Calculated properties

Q: What does DFT (r2SCAN) give for trigonal Lu₂Pt₃PdGa₂ [No. 156]?
A: The electronic DOS in a window of about ±0.2 eV centered on the Fermi energy is 0.515 states/eV per atom.

Task: estimate the N12-SX result for 1T-NbSe₂ (-1.2% [11-20] uniaxial strain).
Answer: electronic DOS in a window of about ±0.2 eV centered on the Fermi energy 0.424 states/eV per atom and average electron speed at the Fermi level 6.363 10⁵ m/s

Task: estimate the AM05 result for CoB [Pnma].
Answer: electronic DOS in a window of about ±0.2 eV centered on the Fermi energy 0.209 states/eV per atom

Q: What does DFT-PBEsol give for tetragonal FeRhAu [No. 129]?
A: The electronic DOS in a window of about ±0.2 eV centered on the Fermi energy is 1.005 states/eV per atom, the spin polarization around the Fermi energy is -10.06 %, the maximum site-projected spin moment is 2.748 μB, the MCA energy (positive for easy-axis anisotropy) is 0.149 meV atom⁻¹, the magnetocrystalline anisotropy constant K (K > 0 for an easy axis) is 1.696 MJ/m³ and the orbital part of the moment on the most strongly magnetic element is 0.053 μB.

Task: estimate the DFT (r2SCAN) result for hexagonal Ta₄Pt₃ [No. 191].
Answer: electronic DOS in a window of about ±0.2 eV centered on the Fermi energy 0.563 states/eV per atom

Task: estimate the SCAN+rVV10 result for tetragonal AgCuPS₄ [No. 82].
Answer: electronic DOS in a window of about ±0.2 eV centered on the Fermi energy 0.637 states/eV per atom

Q: What does r2SCAN+SOC give for hexagonal MoN [No. 194] (+1.6% [1-100] uniaxial strain)?
A: The electronic DOS in a window of about ±0.2 eV centered on the Fermi energy is 0.364 states/eV per atom, the strain energy E_s is 4.099 meV atom⁻¹ and the axial stress under uniaxial loading (tensile positive) is 8.241 GPa.

Q: What does SOGGA11 give for tetragonal Ce₂Pt₄ZnSn₃ [No. 115]?
A: The electronic DOS in a window of about ±0.2 eV centered on the Fermi energy is 2.017 states/eV per atom, the spin polarization around the Fermi energy is 61.82 % and the maximum site-projected spin moment is 0.655 μB.

Task: estimate the LAK result for hexagonal MgSc₂N [No. 194] ((0001) biaxial strain, ε = +3%).
Answer: electronic DOS in a window of about ±0.2 eV centered on the Fermi energy 0.893 states/eV per atom

Task: estimate the DFT-PBEsol result for L11 PtCu [No. 166] (-1% [11-20] uniaxial strain).
Answer: electronic DOS in a window of about ±0.2 eV centered on the Fermi energy 0.423 states/eV per atom, average electron speed at the Fermi level 7.484 10⁵ m/s, strain energy E_s 1.218 meV atom⁻¹ and axial stress under uniaxial loading (tensile positive) -2.923 GPa

Q: What does r2SCAN+rVV10 give for monoclinic Ti₄Si₃Ge [No. 10] (+4.5% [100] uniaxial strain)?
A: The electronic DOS in a window of about ±0.2 eV centered on the Fermi energy is 0.573 states/eV per atom.

Q: What does DFT-PBEsol give for trigonal Co₂Al₃ [No. 164]?
A: The electronic DOS in a window of about ±0.2 eV centered on the Fermi energy is 0.785 states/eV per atom.

Task: estimate the PBEsol+SOC result for trigonal MnIr₃Al₂ [No. 164] (at p = 10 GPa).
Answer: electronic DOS in a window of about ±0.2 eV centered on the Fermi energy 0.353 states/eV per atom, maximum site-projected spin moment 3.311 μB and largest absolute orbital contribution to an atom's magnetic moment 0.077 μB

Task: estimate the DFT (LDA) result for hexagonal CoNiPd₂ [No. 187].
Answer: electronic DOS in a window of about ±0.2 eV centered on the Fermi energy 1.415 states/eV per atom, spin polarization around the Fermi energy -78.02 % and maximum site-projected spin moment 1.861 μB

Q: What does N12 give for cubic Zr₂Mn₆B [No. 225]?
A: The electronic DOS in a window of about ±0.2 eV centered on the Fermi energy is 1.077 states/eV per atom, the spin polarization around the Fermi energy is -33.46 % and the maximum site-projected spin moment is 1.765 μB.

Q: What does BLYP give for Ag6ZnGa [P-6m2] (remark: doubtful: the k-mesh, or the interpolation on it, may be too coarse)?
A: The electronic DOS in a window of about ±0.2 eV centered on the Fermi energy is 0.291 states/eV per atom.

Q: What does TM give for LaAsSb [P4/nmm] (remark: doubtful)?
A: The electronic DOS in a window of about ±0.2 eV centered on the Fermi energy is 0.697 states/eV per atom.

Task: estimate the DFT (r2SCAN) result for cubic NiRhPdGa [No. 216].
Answer: electronic DOS in a window of about ±0.2 eV centered on the Fermi energy 0.918 states/eV per atom, average electron speed at the Fermi level 2.001 10⁵ m/s, spin polarization around the Fermi energy -80.26 %, G_Hill 53.54 GPa, Young's modulus (Voigt–Reuss–Hill average) 147.6 GPa and elastic tensor component C11 221.7 GPa

Q: What does TASK give for tetragonal Ni₅AlSe₂ [No. 139] ((001) biaxial strain, ε = +2.25%)?
A: The electronic DOS in a window of about ±0.2 eV centered on the Fermi energy is 0.556 states/eV per atom.

Q: What does DFT-PBEsol give for tetragonal PSO [No. 139]?
A: The electronic DOS in a window of about ±0.2 eV centered on the Fermi energy is 0.121 states/eV per atom.

Q: What does DFT-PBEsol give for tetragonal NbCo₂Al₃ [No. 123]?
A: The electronic DOS in a window of about ±0.2 eV centered on the Fermi energy is 0.567 states/eV per atom, the G_Hill is 102.3 GPa, the Young's modulus (Voigt–Reuss–Hill average) is 257.2 GPa, the elastic tensor component C11 is 300.5 GPa, the elastic tensor component C12 is 110.7 GPa and the elastic tensor component C13 is 130.2 GPa.

Q: What does WC give for tetragonal Co₂NiCu [No. 99]?
A: The electronic DOS in a window of about ±0.2 eV centered on the Fermi energy is 0.977 states/eV per atom, the average electron speed at the Fermi level is 2.960 10⁵ m/s, the spin polarization around the Fermi energy is -66.61 % and the maximum site-projected spin moment is 1.595 μB.

Task: estimate the hybrid DFT (HSE06) result for tetragonal Pt₃HgIn₂ [No. 123].
Answer: electronic DOS in a window of about ±0.2 eV centered on the Fermi energy 0.285 states/eV per atom

Q: What does SCAN give for tetragonal MoRu₄Ge₃ [No. 139]?
A: The electronic DOS in a window of about ±0.2 eV centered on the Fermi energy is 0.434 states/eV per atom and the maximum site-projected spin moment is 1.284 μB.

Q: What does HSEsol give for LaRhAuGa2 [P4/nmm]?
A: The electronic DOS in a window of about ±0.2 eV centered on the Fermi energy is 0.543 states/eV per atom.

Q: What does DFT-PBEsol give for MoTi2NbN4 [R3m]?
A: The electronic DOS in a window of about ±0.2 eV centered on the Fermi energy is 0.466 states/eV per atom.

Task: estimate the vdW-DF-cx result for WAlCu [I4mm].
Answer: electronic DOS in a window of about ±0.2 eV centered on the Fermi energy 0.422 states/eV per atom and average electron speed at the Fermi level 5.106 10⁵ m/s

Task: estimate the DFT-PBEsol result for tetragonal Ti₂Rh₄Ni₂B [No. 139] (+2% [110] uniaxial strain).
Answer: electronic DOS in a window of about ±0.2 eV centered on the Fermi energy 0.652 states/eV per atom, strain energy E_s 3.777 meV atom⁻¹ and axial stress under uniaxial loading (tensile positive) 4.851 GPa

Q: What does rev-vdW-DF2 give for trigonal TiMo₂S₂Se₄ [No. 156]?
A: The electronic DOS in a window of about ±0.2 eV centered on the Fermi energy is 0.284 states/eV per atom.

Q: What does DFT-PBEsol give for hexagonal ScTiSnN [No. 187]?
A: The electronic DOS in a window of about ±0.2 eV centered on the Fermi energy is 0.503 states/eV per atom.

Q: What does rSCAN give for tetragonal V₆Zn₂N [No. 123] (with the lattice vectors of Ni₆Zn₂N)?
A: The electronic DOS in a window of about ±0.2 eV centered on the Fermi energy is 0.704 states/eV per atom.

Q: What does rVV10 give for tetragonal NbMoAl₆ [No. 123] (-1.5% [001] uniaxial strain)?
A: The electronic DOS in a window of about ±0.2 eV centered on the Fermi energy is 0.515 states/eV per atom, the strain energy E_s is 2.559 meV atom⁻¹ and the axial stress under uniaxial loading (tensile positive) is -3.483 GPa.